Calculated properties

| Formula | Space group | System | Theory | Result |
|---|---|---|---|---|
| ScGaAl2N4 | Pm | +0.75% uniaxial strain along [010] | PBEsol | lowest zone-center optical phonon frequency (negative if imaginary) 149.8 cm-1; mean electronic dielectric constant ε_∞ 5.560; n_avg (long-wavelength limit, mean over directions) 2.358 |
| tetragonal VTiHfN3 | No. 107 | - | MACE-MPA-0 (machine-learned potential) | C44 94.54 GPa; ν (Hill average) 0.292; polycrystalline longitudinal sound velocity 6.957 km/s; polycrystalline transverse sound velocity 3.768 km/s; Debye temperature Θ_D from the average sound velocity 576.4 K |
| HfSnGe2O8 | Cmmm | - | SevenNet-0 (machine-learned potential) | volume 11.2 Å³/atom |
| hexagonal AlBe | No. 187 | - | SevenNet-0 (machine-learned potential) | volume 12.7 Å³/atom |